DFT results

Compound & System & Theory & Remark & Result \\
\hline
β-Si3N4(0001) with mixed NH2 (6.0 per nm²) and NH (6.0 per nm²) termination & reaction N-H* + N-SiH(NMe2)2* → (N)2SiH(NMe2)* + HNMe2 (later ligand exchange; following N-H* + SiH(NMe2)3 → N-SiH(NMe2)2* + HNMe2; the grafted Si is bonded to one NH of the surface), 1.50 nm² cell & RPBE//r2SCAN+rVV10 & r2SCAN+rVV10 missed its lab check on barriers; a lower path may exist; may be largely strain & E_a, largest rise from a local minimum to a saddle point 2.31 eV; barrier of the reverse reaction, largest rise from a local minimum to a saddle point 1.57 eV \\
OH/H-terminated GaN(10-10) (one OH per surface Ga, one H per surface N) & etch step *Ga + *NH + HF(g) + H2O(g) → *Ga-F + *NH-H + H2O(g) (HF splitting its H-F bond over Ga and NH, with H2O as the proton's relay), 0.99 nm² cell & RPBE//r2SCAN+rVV10 & not checked against measurements; a higher saddle may lie on the way; other bonds change too; the saddle may be that of another motion & barrier height ΔE‡ above the adsorbed pre-reaction complex 1.01 eV; ΔE‡ measured from the separated reactants 0.56 eV; back-reaction barrier from an intermediate 1.25 eV \\
low-cristobalite SiO2(101) with 4.9 single silanol groups per square nanometre & reaction O-WCl4* + BH3 → O-WHCl3* + BH2Cl (ligand swap with a co-reactant; following O-H* + WCl5 → O-WCl4* + HCl; the grafted W is bonded to one O and one OH of the surface), 1.63 nm² cell & HSE06-D3(BJ)//r2SCAN+rVV10 & not checked against measurements; a lower path may exist & ΔE‡ (from the adsorbed state) 0.74 eV; apparent barrier referenced to separated reactants -0.37 eV; reverse barrier (from the adsorbed state) 0.66 eV; effective energy barrier including the desorption step (largest climb from any state to any later state) 1.04 eV \\
Si0.5Ge0.5(100)-(2×1), with one H on each dimer atom & etch step H2O2(g) → H2O (near the surface, with no covalent bond to it) + O (on the site's neighbour Si and a further Si), with the surface's Si-Si parted (the first reaction of H2O2 near the Ge-Si back bond of (*Ge)(*Si)(*SiH)GeH), near the site: one Si that starts bonded to Si at 2.34, Si at 2.36, Si at 2.39 and Ge at 2.40 Å, 1.22 nm² cell & RPBE//r2SCAN+rVV10 & r2SCAN+rVV10 missed its lab check on barriers; another bond may react more easily; one random arrangement of the alloy & barrier height ΔE‡ above the adsorbed pre-reaction complex 0.83 eV; ΔE‡ measured from the separated reactants 0.98 eV; backward barrier 4.89 eV; overall energy barrier (largest rise from any state to a later one) 0.98 eV \\